Simulation summary

We ran r2SCAN ΔSCF on HSE06 geometries on an O atom (bonded to 2 Si at 1.61 to 1.72 Å with an angle of 159°; 1.7 Å from the defect's centre; 0.1 Å into the amorphous SiO2 from the Si/SiO2 interface at the channel's upper face) at a Si dangling bond (backed by two Si and one O) (charge -1; 0.2 Å into the Si from the Si/SiO2 interface at the channel's upper face) in a stack of HfO2/SiO2 on Si(001) (model 2) (remark: atoms' shifts narrowly missed their lab check; one small model of the interface) and found that its XPS binding-energy shift of O 1s from the same atom's defect-free value is -1.06 eV.

We ran DFT (PBEsol) on Sr-site-substituted SrTiO3 in the perovskite structure (1 Ba per 4 f.u.) ((001) film clamped to the lattice of LaNiO3, space group Cmm2, pseudocubic axes a ≤ b, single domain at 0 K and fixed strain) (remark: the same calculation in r2SCAN+rVV10 missed its lab check; for one orientation of the dopants; the cell is polar, so this may be a frozen ferroelectric's response; omits the quantum motion that keeps real SrTiO3 non-polar) and found that its out-of-plane ε_r between E = −1 and +1 MV/cm is 35.1, its induced out-of-plane polarisation at a field of 1 MV/cm, in the stiffer sense is 2.97 μC/cm2 and its stored energy density at an out-of-plane field of 1 MV/cm in the stiffer direction is 1.49 J/cm³.